Au1 Cu1 Zn2 in Pmmn, #59, under biaxial strain of -0.8% in the (001) plane / vdW-DF3-opt1 / electronic density of states near the Fermi level (within about 0.2 eV) 0.291 states/eV per atom
MoPt2Se6 in C2/m / PBEsol+SOC / electronic density of states near the Fermi level (within about 0.2 eV) 0.463 states/eV per atom / maximum atom-resolved spin moment 1.387 μ_B / magnitude of the largest atomic orbital magnetic moment 0.048 μ_B
Fe6 Ge1 Si1 in P4/mmm, #123, spins antiparallel between neighbouring (100) planes / DFT-PBEsol / electronic density of states near the Fermi level (within about 0.2 eV) 1.168 states/eV per atom / spin polarization ratio near the Fermi energy -8.44 % / maximum atom-resolved spin moment 2.737 μ_B / E − E_FM (reference started ferromagnetic) 104.7 meV per Fe atom
Rh7Al in Fm-3m, -2.25% biaxial strain in the (001) plane, other dimensions held / DFT-PBEsol / electronic density of states near the Fermi level (within about 0.2 eV) 0.892 states/eV per atom / E_strain 29.05 meV per atom / direction-averaged in-plane stress σ_ip (positive for tension) -15.92 GPa
Al1 Cd1 Rh4 Sc2 in P4/mmm, #123 / vdW-DF3-opt1 / electronic density of states near the Fermi level (within about 0.2 eV) 0.327 states/eV per atom
Sr2FeMoO6 in I4/m / DFT-r2SCAN / electronic density of states near the Fermi level (within about 0.2 eV) 0.175 states/eV per atom / spin polarization ratio near the Fermi energy -100 % / maximum atom-resolved spin moment 3.912 μ_B
N2 Sr3 in P-3m1, #164 / DFT-PBEsol / electronic density of states near the Fermi level (within about 0.2 eV) 0.861 states/eV per atom
Bi2 Ga1 Pb1 in Fm-3m, #225, lattice parameters set to GaSnBi2 values / LAK (remark: doubtful) / electronic density of states near the Fermi level (within about 0.2 eV) 0.678 states/eV per atom / mean Fermi velocity ⟨v_F⟩ 9.306 10⁵ m/s
Co4 Fe2 Ge1 Si3 in Pmm2, #25, [001] axis strained uniaxially by +2% / TM / electronic density of states near the Fermi level (within about 0.2 eV) 0.673 states/eV per atom / spin polarization ratio near the Fermi energy -15.26 % / maximum atom-resolved spin moment 2.089 μ_B
ZrS2 in P63/mmc / DFT (LDA) / electronic density of states near the Fermi level (within about 0.2 eV) 0.283 states/eV per atom
Al2 Ir1 Mg4 Pt1 in P-6m2, #187, under biaxial strain of -2% in the (0001) plane / DFT-r2SCAN (remark: doubtful) / electronic density of states near the Fermi level (within about 0.2 eV) 0.347 states/eV per atom
Ge4 Ni3 Y2 Zn1 in P-4m2, #115, P = 4 GPa / DFT (LDA) / electronic density of states near the Fermi level (within about 0.2 eV) 0.362 states/eV per atom